InGaZnO4(11-20) surface in No. 160, 5.0 Å thick film by SevenNet-l3i5 (machine-learned potential) (remark: doubtful: the cell's symmetry or starting geometry may have kept it from a lower structure) => specific surface energy 1.1 J/m²
InGaO3 in No. 161, neutral Ga vacancy defect, calculated in a cell of 40 atoms by PBE => net spin magnetic moment per cell 2.998 μB, highest spin moment of any atom 0.361 μB
VMoN2(11-20) surface in No. 187, 5.6 Å thick film by r²SCAN (remark: doubtful: it includes the strain energy of another functional's geometry) => specific surface energy 2.5 J/m²
Zr2CuSe4 in No. 141, neutral Zr vacancy defect, calculated in a cell of 28 atoms by GFN1-xTB (tight binding) => density of states N(E) averaged over approximately EF ± 0.4 eV 0.406 states/eV per atom
Ca2CuO2Cl2 in I4/mmm, (100) surface, 9.5 Å film by LDA => specific surface energy 1.0 J/m²
RuPt in No. 166, Pd replacing Ru, +1% equibiaxial strain in (0001) ∥ cubic {111}, replacing 1 in every 16 by PBEsol => lattice parameter along the a axis 2.746 Å, length of lattice vector c 13.20 Å, mean dopant-site bond length (CN = 12) 2.762 Å, change in cell volume per atom 0.061 %
beta-tridymite SiO2 in P63/mmc by r2SCAN+D3(BJ) => formation enthalpy -3.0 eV atom⁻¹; vs observed: SiO2 (cristobalite): formation enthalpy -909.5 kJ/mol (298 K)
A15 Nb3Al, Zn replacing Al, 25% Zn doping by PBEsol => density of states N(E) averaged over approximately EF ± 0.4 eV 1.262 states/eV per atom